Calculated properties

With PBE0-D3(BJ), we obtain for gaseous [ZrMe4]2 a d_min(Zr-C), central atom to ligand of 2.221 Å, a maximum Zr-C distance between the central atom and its ligands of 2.450 Å, an IAO charge on the central Zr of 1.41 e, a net atomic charge of the central zirconium atom by Bader partitioning of 2.22 e and a distance between the two central atoms of 3.193 Å. With ωB97X-D3(BJ), we obtain for gaseous ZrCp(NMe2) (name: (cyclopentadienyl)(dimethylamido)zirconium) a shortest centre–ligand Zr–C bond distance of 2.405 Å, a max. central atom-ligand distance d(Zr-C) of 2.578 Å, a zirconium–nitrogen distance of 2.049 Å and an angle at Zr between the Cp ring center and N of 154 deg. Calculations on gaseous ZrCpBr2 (name: dibromo(cyclopentadienyl)zirconium) with ωB97X-D3(BJ) yield a shortest centre–ligand Zr–C bond distance of 2.433 Å, a max. central atom-ligand distance d(Zr-C) of 2.485 Å, a distance from central Zr to ligand Br of 2.510 Å, a Br–Zr–Br valence angle of 119 deg, a narrowest Br-Zr-Cp angle of 119 deg and a largest Br–Zr–cyclopentadienyl angle of 122 deg. With ωB97X-D3(BJ), we obtain for gaseous ZrCp(NH2)⁻ (doublet, anion of: amido(cyclopentadienyl)zirconium) (remark: a ground state's spin is unsure) a shortest centre–ligand Zr–C bond distance of 2.475 Å, a max. central atom-ligand distance d(Zr-C) of 2.623 Å, a zirconium–nitrogen distance of 2.072 Å and an angle at Zr between the Cp ring center and N of 170 deg. Calculations on gaseous ZrCp(NMe2)2⁺ (singlet, cation of: (cyclopentadienyl)bis(dimethylamido)zirconium) with ωB97X-D3(BJ) yield a shortest centre–ligand Zr–C bond distance of 2.449 Å, a max. central atom-ligand distance d(Zr-C) of 2.511 Å, a shortest centre–ligand Zr–N bond distance of 1.973 Å, a max. central atom-ligand distance d(Zr-N) of 2.008 Å, a smallest Cp(centroid)–Zr–N angle of 110 deg and a max ∠(Cp–Zr–N) of 120 deg. Calculations on gaseous Zr(allyl)Cl3 (name: (allyl)trichlorozirconium) with ωB97X-D3(BJ) yield a shortest centre–ligand Zr–C bond distance of 2.336 Å, a max. central atom-ligand distance d(Zr-C) of 2.464 Å, a shortest centre–ligand Zr–Cl bond distance of 2.339 Å, a max. central atom-ligand distance d(Zr-Cl) of 2.356 Å, a smallest Cl–Zr–Cl valence angle of 103 deg and a maximum Cl–Zr–Cl valence angle of 116 deg. Calculations on gaseous ZrCp(OH)3⁻ (doublet, anion of: (cyclopentadienyl)trihydroxozirconium) with ωB97X-D3(BJ) (remark: the ion is at best metastable) yield a shortest centre–ligand Zr–C bond distance of 2.518 Å, a max. central atom-ligand distance d(Zr-C) of 2.602 Å, a shortest centre–ligand Zr–O bond distance of 2.061 Å, a max. central atom-ligand distance d(Zr-O) of 2.095 Å, a smallest Cp(centroid)–Zr–O angle of 103 deg and a max ∠(Cp–Zr–O) of 161 deg. With ωB97X-D3(BJ), we obtain for gaseous ZrCpMe2 (name: (cyclopentadienyl)dimethylzirconium) a shortest centre–ligand Zr–C bond distance of 2.247 Å, a max. central atom-ligand distance d(Zr-C) of 2.529 Å, a C–Zr–C valence angle of 117 deg and a C–Zr–Cp(centroid) of 119 deg.